First-principles data

When migration of Ta vacancies along the (101̄2) twin boundary in TaN with the WC structure is calculated with GGA-PBEsol (remark: not checked against measurements; the defect probably lies lower away from the boundary), the segregation energy from the same defect in bulk TaN (negative if bound) is -0.34 eV.